Simulation summary

amorphous Ga-Zn oxide (Ga:Zn = 2:1), Ga atom (bonded to 4 O; 2.55 Å from the defect) at interstitial H (charge +1; as a hydroxyl; nearest metals Ga at 2.3 Å, Zn at 2.4 Å, Ga at 2.5 Å, Ga at 2.5 Å and Zn at 2.6 Å) by LAK on r2SCAN geometries (remark: such values missed their lab check; a learned potential made the glass) => nuclear quadrupole coupling constant C_Q of ⁷¹Ga 12.8 MHz
amorphous gallium zinc oxide with an atomic Ga:Zn ratio of 5:1, Ga atom (bonded to 4 O; 2.55 Å from the defect) at an O vacancy holding one H (charge +1; as H on metal; the missing O was bonded to 3 Ga; nearest metals Ga at 1.7 Å, Ga at 2.7 Å, Ga at 2.8 Å, Ga at 3.1 Å and Ga at 3.4 Å) by HSE06 on r2SCAN geometries (remark: such values missed their lab check; a learned potential made the glass; the sign means little, as η is near 1) => nuclear quadrupole coupling constant C_Q of ⁷¹Ga -20.7 MHz
amorphous gallium zinc oxide with an atomic Ga:Zn ratio of 1:2, Ga atom (bonded to 4 O; 3.89 Å from the defect) at an O vacancy (charge +2; the missing O was bonded to 1 Ga and 3 Zn; nearest metals Zn at 2.3 Å, Zn at 2.8 Å, Zn at 3.3 Å, Zn at 3.3 Å and Zn at 3.6 Å) by LAK on r2SCAN geometries (remark: such values missed their lab check; a learned potential made the glass; includes a lasting rearrangement of the glass) => nuclear quadrupole coupling constant C_Q of ⁷¹Ga 17.8 MHz
amorphous In-Ga oxide (In:Ga = 1:5), Ga atom (bonded to 4 O at 1.80 to 1.90 Å), defect-free, quenched sample 7 by HSE06 on r2SCAN geometries (remark: such values missed their lab check; a learned potential made the glass) => nuclear quadrupole coupling constant C_Q of ⁷¹Ga -19.7 MHz